Computed values

Calculations on an In atom (neighbours O at 2.06, 2.08, 2.14, 2.18 and 2.28 Å; nearest metal In at 3.22 Å; 2.65 Å from the defect) at interstitial H (charge +1; as a hydroxyl; nearest metals Ga at 2.5 Å, Zn at 2.6 Å, In at 2.7 Å, In at 2.9 Å and In at 3.1 Å) in amorphous indium gallium zinc oxide with an atomic ratio of In:Ga:Zn = 3:1:1 with LAK on r2SCAN geometries (remark: such values missed their lab check, which had only other elements; a learned potential made the glass) yield a ¹¹⁵In NQCC (C_Q) of -279 MHz and a η$_{Q}$ of 0.41.
With LAK on r2SCAN geometries, we obtain for an In atom (bonded to 4 O at 2.03 to 2.25 Å) in amorphous InGaZnO4 of low density (4.75 g/cm³) (defect-free, quenched sample 3) (remark: such values missed their lab check, which had only other elements; a learned potential made the glass) a ¹¹⁵In NQCC (C_Q) of 377 MHz.
With r2SCAN, we obtain for an In atom (bonded to 6 O; 2.57 Å from the defect) at interstitial H (charge +1; as a hydroxyl; nearest metals In at 2.5 Å, In at 2.6 Å, In at 2.8 Å, In at 2.9 Å and In at 2.9 Å) in amorphous indium gallium zinc oxide with an atomic ratio of In:Ga:Zn = 10:1:1 (remark: such values missed their lab check, which had only other elements; a learned potential made the glass; the structure isn't a minimum in HSE06; includes a lasting rearrangement of the glass) a ¹¹⁵In NQCC (C_Q) of 158 MHz and a η$_{Q}$ of 0.53.
Calculations on an In atom (bonded to 7 O; 3.59 Å from the defect) at an O vacancy (charge 0; the missing O was bonded to 3 In; nearest metals In at 1.5 Å, In at 1.8 Å, In at 3.0 Å, In at 3.6 Å and In at 3.7 Å) in amorphous In2O3 with r2SCAN (remark: such values missed their lab check, which had only other elements; a learned potential made the glass) yield a ¹¹⁵In NQCC (C_Q) of -116 MHz and a η$_{Q}$ of 0.54.
Calculations on an In atom (neighbours O at 2.04, 2.06, 2.09 and 2.23 Å; H at 1.87 Å; nearest metal Ga at 3.00 Å; 1.87 Å from the defect) at an O vacancy holding one H (charge +1; as H on metal; the missing O was bonded to 3 In; nearest metals In at 2.0 Å, In at 2.1 Å, In at 2.5 Å, Ga at 3.2 Å and In at 3.5 Å) in amorphous In-Ga oxide (In:Ga = 1:1) with LAK on r2SCAN geometries (remark: such values missed their lab check, which had only other elements; a learned potential made the glass) yield a ¹¹⁵In NQCC (C_Q) of 248 MHz and a η$_{Q}$ of 0.21.
Calculations on an In atom (with a share of the trapped electrons; neighbours O at 2.18, 2.23, 2.23, 2.24 and 2.41 Å; nearest metal Zn at 2.85 Å; 4.45 Å from the defect) at interstitial H (charge -1; as a hydroxyl; nearest metals Zn at 2.6 Å, In at 2.6 Å, In at 2.7 Å, Ga at 2.8 Å and Ga at 3.1 Å) in amorphous indium gallium zinc oxide with an atomic ratio of In:Ga:Zn = 4:2:3 with r2SCAN (remark: such values missed their lab check, which had only other elements; a learned potential made the glass; it may ionize in a larger cell; metals trap two of the electrons, and in HSE06 such forms are almost never as stable as charge +1) yield a ¹¹⁵In NQCC (C_Q) of -128 MHz and a η$_{Q}$ of 0.67.
With LAK on r2SCAN geometries, we obtain for an In atom (neighbours O at 2.05, 2.15, 2.21 and 2.50 Å; H at 1.78 Å; nearest metal Zn at 3.31 Å; 1.78 Å from the defect) at an O vacancy holding one H (charge +1; as H on metal; the missing O was bonded to 2 In and 1 Ga; nearest metals In at 2.0 Å, In at 2.4 Å, Ga at 2.4 Å, Ga at 3.2 Å and Zn at 3.5 Å) in amorphous In-Ga-Zn oxide (In:Ga:Zn = 3:1:2) (remark: such values missed their lab check, which had only other elements; a learned potential made the glass; the sign means little, as η is near 1) a ¹¹⁵In NQCC (C_Q) of -241 MHz and a η$_{Q}$ of 0.91.
Calculations on an In atom (bonded to 6 O at 2.12 to 2.36 Å) in amorphous indium gallium zinc oxide with an atomic ratio of In:Ga:Zn = 1:3:2 (no defects, quench #2) with r2SCAN with semicore states (remark: such values missed their lab check, which had only other elements; a learned potential made the glass) yield a ¹¹⁵In NQCC (C_Q) of 170 MHz.
With r2SCAN, we obtain for an In atom (bonded to 6 O at 2.08 to 2.40 Å) in amorphous In-Ga-Zn oxide (In:Ga:Zn = 5:1:3) (defect-free, quenched sample 3) (remark: such values missed their lab check, which had only other elements; a learned potential made the glass) a ¹¹⁵In NQCC (C_Q) of -272 MHz and a η$_{Q}$ of 0.44.
With HSE06 on r2SCAN geometries, we obtain for an In atom (bonded to 6 O; 3.60 Å from the defect) at an O vacancy holding one H (charge -1; as H on metal; the missing O was bonded to 4 In; nearest metals Ga at 1.6 Å, In at 2.2 Å, In at 2.3 Å, In at 2.6 Å and In at 3.7 Å) in amorphous In-Ga oxide (In:Ga = 3:1) (remark: such values missed their lab check, which had only other elements; a learned potential made the glass; it may ionize in a larger cell; metals trap two of the electrons, and in HSE06 such forms are almost never as stable as charge +1) a ¹¹⁵In NQCC (C_Q) of 217 MHz.
With r2SCAN with semicore states, we obtain for an In atom (bonded to 5 O at 2.04 to 2.27 Å) in amorphous In-Ga-Zn oxide (In:Ga:Zn = 2:1:1) (defect-free, quenched sample 6) (remark: such values missed their lab check, which had only other elements; a learned potential made the glass) a ¹¹⁵In NQCC (C_Q) of 211 MHz.